Calculated properties

C6H14N2 (space group P21/c, monoclinic), +2.25% equibiaxial strain in (001)
functional: PBEsol+D3
calculated E_gap: 4.4 eV

Mg3Al2O6 (space group R3m, rhombohedral)
functional: optPBE-vdW
mh* (harmonic average over directions): 3.004 m_e

RuPtNi4 (space group C2/m, monoclinic)
functional: MACE-MPA-0 (machine-learned potential)
atomic volume: 12 Å^3/atom

AuAsSe (space group P21/m, monoclinic)
functional: DFT (LDA)
calculated E_gap: 0.0 eV